According to r2SCAN meta-GGA, Mg substituting for Al at the (101)[010] symmetric tilt grain boundary in θ-CuAl2 (substituting for Al 3.5 Å from the boundary plane, one solute atom per 0.92 nm²) (remark: not checked against measurements; a lower structure of the clean boundary exists) has a segregation energy E_seg (zero: solute substituting in bulk CuAl2, negative: bound) of 0.07 eV.